Simulation summary

| compound | symmetry | system | functional | remark | ΔE_sub [eV] |
|---|---|---|---|---|---|
| zinc-blende BeSe | F-43m | C substituting for Be, 1 in 27 | TM | doubtful: it includes the strain energy of another functional's geometry | 6.26 |
| Co₃CuS₈ | R-3 | Te_S center (next to 3 Co and 1 S), 1 out of 16 | AM05 | doubtful: it includes the strain energy of another functional's geometry | 0.64 |
| MgHgZn2S4 | I-42m | Cu substituting for Hg, 1 in 4 | AM05 | doubtful: it includes the strain energy of another functional's geometry | 1.06 |
| V₂Pt₂S₃Se₅ | P1 | Cr_V center (next to 3 S and 3 Se), 1 out of 4 | r²SCAN | doubtful: it includes the strain energy of another functional's geometry | 0.50 |
| In₄Al₃P₆As | R3m | Sn_In center (site 1 of 4), 1 out of 12 | PBEsol | - | 1.10 |
| Ba₃SrNb₂O₉ | P-3m1 | H_O center (6-fold site), 1 out of 18 | LAK | doubtful: it includes the strain energy of another functional's geometry | 5.01 |
| SrScAg2 | P4/mmm | Au substituting for Ag, 1 in 16 | r²SCAN | - | -1.22 |
| D024 TiPt3 | P63/mmc | In substituting for Ti (site 1 of 2), 1 in 8 | HSE06 | doubtful: it includes the strain energy of another functional's geometry | 2.37 |
| pyrite-type PdSe₂ | - | Na_Pd center, 1 out of 8 | HSE06 | - | -0.92 |
| K₂H₂MnOF₅ | P2₁/m | S_O center, 1 out of 4 | mBEEF | not the ground state; doubtful: it includes the strain energy of another functional's geometry | 3.08 |
| ordered Mg₀.₇₅Hg₀.₂₅Se | Pmn2₁ | Bi_Hg center, 1 out of 4 | MACE-MPA-0 (machine-learned potential) | - | 0.64 |
| Mn2Sb2O7 | Fd-3m | F substituting for O (4-fold site), 1 in 28 | r²SCAN | not the ground state | -1.06 |
| CaTe3O8 | C2/c | Se substituting for O (site 2 of 4), 1 in 16 | r²SCAN | - | 3.41 |
| ZrO2 | Pca21 | Y substituting for Zr, 1 in 8 | r2SCAN+rVV10 | doubtful: it includes the strain energy of another functional's geometry | 2.42 |
| AuSn₄Sb₃ | Pmn2₁ | In_Sn center (site 1 of 3), 1 out of 16 | MACE-MPA-0 (machine-learned potential) | - | -0.17 |
| MgZr₃O | Pm-3m | B_O center, 1 out of 8 | PBEsol | - | 4.31 |
| Mg₂WRh₃ | P4/mmm | Ru_Rh center (next to 8 Mg and 4 Rh), 1 out of 12 | PBEsol | - | 1.45 |
| Cd₆S₄SeTe | R3 | Al_Cd center (next to 3 S and 1 Se), 1 out of 12 | LDA | doubtful: it includes the strain energy of another functional's geometry | 0.19 |
| Ta₄GaP | P4/mcc | Zn_Ga center, 1 out of 4 | MACE-MPA-0 (machine-learned potential) | - | 0.82 |
| Cs₂SnCl₄Br₂ | I4/mmm | Te_Cl center, 1 out of 16 | r²SCAN | - | 2.85 |
| SnS₂ | I4₁/amd | Ca_Sn center, 1 out of 8 | WC | doubtful: it includes the strain energy of another functional's geometry | -0.47 |
| Pt₂Si₃ | P6₃/mmc | Rh_Si center (6-fold site), 1 out of 18 | PET-MAD-S 1.6 (machine-learned potential) | - | 0.12 |
| CdHg₂Se₂Te | Cm | Br_Te center, 1 out of 6 | r²SCAN | doubtful | -0.30 |
| Ca₃Zn₈In₃ | C2/m | Ga_In center (8-fold site), 1 out of 6 | r²SCAN | - | 0.02 |
| BiNbO₄ | P-1 | Gd_Nb center (site 2 of 2), 1 out of 4 | PBEsol | - | 1.43 |
| C15 YCo₂ | - | Ta_Y center, 1 out of 8 | PBEsol | - | 0.44 |
| Zr₂V₃Cr | R-3m | Hf_Zr center, 1 out of 8 | HSE06 | - | -0.06 |
| monoclinic InTaO₄ | - | Pt_Ta center, 1 out of 4 | BLYP | doubtful: it includes the strain energy of another functional's geometry | 10.00 |
| V2NiSi2 | C2/m | Cu substituting for Ni, 1 in 6 | r²SCAN | - | 1.06 |
| Ti₃S₄Se₂ | P3m1 | As_Se center (site 2 of 2), 1 out of 8 | r2SCAN+SOC | doubtful: it includes the strain energy of another functional's geometry | 1.77 |
| TaMo3Se7Te | P3m1 | P substituting for Te, 1 in 4 | r2SCAN+D3(BJ) | doubtful: the cells may differ in a second way, such as a distortion that only some of them made, so their differences needn't come from the stated change | 0.49 |
| Ni6Zn2C | Fm-3m | Ag substituting for Zn, 1 in 8 | TPSS | doubtful: it includes the strain energy of another functional's geometry | 1.57 |